DFT results

Formula  System  Method  Result
TS2 structure on the Si–Ge cleavage pathway of SiH2(GeH3)-GeH3 (a molecular model of SiGe) reacting with HF in water  1 further explicit water, etchant at 1 mol/L, associative path; at this point: Si-Ge breaks and H transfer  ωB97M-V/SMD//B3LYP-D4  Wiberg bond index of the Si–Ge bond to the leaving group 0.42; IAO charge on the central Si atom 0.80 e; IAO partial charge of the leaving germanium atom -0.23 e
TS-1 of the aqueous oxidation of the Si–Ge bond of SiH(OH)2–GeH3 (cluster representing SiGe) by ClO⁻  3 further explicit waters, etchant at 1 mol/L, multistep oxidation; at this point: Si-O forms  ωB97M-V/SMD//B3LYP-D4  Wiberg bond index of the Si–Ge bond to the leaving group 0.88; IAO charge on the central Si atom 1.26 e; IAO partial charge of the leaving germanium atom 0.11 e; Wiberg bond index of the forming Si–O bond 0.25
the first transition state in the aqueous oxidation of the Si-Ge bond of SiH2(GeH3)-GeH3 (a cluster model of SiGe) by HO2⁻  4 further explicit waters, etchant at 1 mol/L, multistep oxidation; at this point: Si-O forms  ωB97M-V/SMD//B3LYP-D4  Wiberg bond index of the Si–Ge bond to the leaving group 0.98; IAO charge on the central Si atom 0.36 e; IAO partial charge of the leaving germanium atom 0.22 e; Wiberg bond index of the forming Si–O bond 0.16
the intermediate in the aqueous oxidation of the Si-Ge bond of SiH(GeH3)2-GeH3 (a cluster model of SiGe) by H2O2 with HF  3 further explicit waters, etchant at 1 mol/L, its parts already together, multistep oxidation; at this point: adduct  ωB97M-V/SMD//B3LYP-D4  Wiberg bond index of the Si–Ge bond to the leaving group 0.90; IAO charge on the central Si atom 0.50 e; IAO partial charge of the leaving germanium atom 0.19 e; new-bond Si–O Wiberg index 0.41
the second transition state in the aqueous oxidation of the Si-Ge bond of Si(GeH3)2(OH)-GeH3 (a cluster model of SiGe) by peracetic acid with HF  3 further explicit waters, etchant at 1 mol/L, its parts already together, multistep oxidation; at this point: Ge-O forms, Si-Ge breaks, O-O breaks and 2 H transfers  ωB97M-V/SMD//B3LYP-D4  Wiberg bond index of the Si–Ge bond to the leaving group 0.76; IAO charge on the central Si atom 0.86 e; IAO partial charge of the leaving germanium atom 0.17 e
TS1 of Si(GeH3)2(OH)-GeH3 + H2O (Si–Ge scission, H3PO4-assisted, aqueous, SiGe cluster model)  3 further explicit waters, etchant at 1 mol/L, direct path with no adduct; at this point: Si-O forms, Si-Ge breaks and H transfer  ωB97M-V/SMD//B3LYP-D4  Wiberg bond index of the Si–Ge bond to the leaving group 0.16; IAO charge on the central Si atom 1.06 e; IAO partial charge of the leaving germanium atom -0.34 e; Wiberg bond index of the forming Si–O bond 0.67
second transition state for cleavage of the Si–Ge bond in the SiGe cluster model SiH(GeH3)(OH)-GeH3 by NH2O⁻ in water  3 further explicit waters, etchant at 1 mol/L, associative path; at this point: Si-Ge breaks  ωB97M-V/SMD//B3LYP-D4  Wiberg bond index of the Si–Ge bond to the leaving group 0.28; IAO charge on the central Si atom 1.15 e; IAO partial charge of the leaving germanium atom -0.31 e
the first transition state in the aqueous cleavage of the Si-Ge bond of Si(GeH3)2(OH)-GeH3 (a cluster model of SiGe) by HF2⁻ with NH4⁺  3 further explicit waters, etchant at 1 mol/L, its parts already together, associative path; at this point: Si-F forms  ωB97M-V/SMD//B3LYP-D4  Wiberg bond index of the Si–Ge bond to the leaving group 0.87; IAO charge on the central Si atom 0.73 e; IAO partial charge of the leaving germanium atom 0.09 e; Wiberg bond index of the forming Si–F bond 0.17